Computed values

| Compound | Symmetry | Method | G0W0-BSE energy of the first direct exciton [eV] | Computed excitonic binding energy entering the optical bandgap [eV] |
|---|---|---|---|---|
| B3P3N8 | #9 | G0W0 with the Bethe-Salpeter equation (from r2SCAN) | 5.34 | 0.45 |
| SnNbO3F | Pna21 | G0W0 with the Bethe-Salpeter equation (from r2SCAN) | 4.27 | 0.85 |
| SrB2O3F2 | #150 | G0W0 with the Bethe-Salpeter equation (from r2SCAN) | 9.90 | 0.95 |
| TlTiF5 | #62 | G0W0 with the Bethe-Salpeter equation (from r2SCAN) | 5.51 | 1.92 |
| Be2AlPN4 | #62 | G0W0 with the Bethe-Salpeter equation (from r2SCAN) | 7.14 | 0.43 |